DFT results

r²SCAN+D3(BJ)-ATM predicts that LaBiAl2O6 (space group I4mm, tetragonal) has a mean atomic volume of 10.9 Å^3/atom.

PET-OMAD-S (machine-learned potential) predicts that Ge2MgS2Te (space group P3m1) has a mean atomic volume of 21.4 Å^3/atom.